Calculated properties

Compound & Case & Functional & Remark & Result \\
\hline
dried amorphous SiO2, with strained, exposed Si and 1.4 free OH per nm² & reaction SiHCl3 → SiCl3* + H*, 1.45 nm² cell & r2SCAN+rVV10 & one patch of a glass that a learned potential made; the slab has a lower form & d_H-Si (new bond, product state) 1.45 Å; d_Si-O (new bond, product state) 1.61 Å \\
otherwise clean Si(001)-2×1, strained by −1.5% in its plane & reaction SiH2* → SiH* + H* (decomposition of an adsorbed fragment; the group's H moves to a surface Si atom that is two bonds from its site) bridging the two atoms of one dimer (Si and Si), 2.29 nm² cell & r2SCAN+rVV10 & the path was followed in a higher electronic state & r(H-Si), bond formed, in the product geometry 1.49 Å \\
Cl-covered Si(001)-2×1, with one Ge atom just under the site & reaction H2(g) + Cl* → H* + HCl(g) (exchange with a surface group; the two bonds swap partners) at a surface Si atom, 2.36 nm² cell & r2SCAN+rVV10 & - & r(H-Si), bond formed, in the product geometry 1.49 Å \\
otherwise hydrogen-terminated 4H-SiC(000-1) surface with steps one bilayer high & reaction SiH3* → SiH2* + H* (decomposition of an adsorbed fragment; the group's H moves to a surface Si atom that is two bonds from its site) at two neighbouring atoms of a step's edge (Si-SiH3 and bare Si), 2.62 nm² surface cell & r2SCAN+rVV10 & - & r(H-Si), bond formed, in the product geometry 1.50 Å \\